- Ag2MnO3 (space group C2/m, #12): PBE magnetic moment per atom 0.00 μB/atom
- Lu4Al2O (space group I4/mmm, #139): r2SCAN magnetic moment per atom 0.00 μB/atom
- alpha-As2Te3 (space group C2/m): PBE magnetic moment per atom 0.00 μB/atom
- NdBi2O4Br (space group P4/mmm, #123): PBE (remark: 4f moments left out) magnetic moment per atom 0.00 μB/atom
- AgBiTe2 (space group R3m): r²SCAN+rVV10 magnetic moment per atom 0.00 μB/atom
- FeThF6 (space group P-1, #2): r²SCAN+U (remark: the magnetic order is undecided) magnetic moment per atom 0.50 μB/atom
- CsAgCl4 (space group C2/c, #15): PBE magnetic moment per atom 0.00 μB/atom
- Na3La2(BO3)3 (space group Amm2, #38): r2SCAN magnetic moment per atom 0.00 μB/atom
- LaCuI (space group P-3m1, #164): PBE magnetic moment per atom 0.00 μB/atom
- Lu2CoCrO6 (space group P21/c): r²SCAN+U magnetic moment per atom 0.30 μB/atom
- S2Br2 (space group I-4): r²SCAN+D4 magnetic moment per atom 0.00 μB/atom
- BaCuScTeS2 (space group Cmcm): r2SCAN magnetic moment per atom 0.00 μB/atom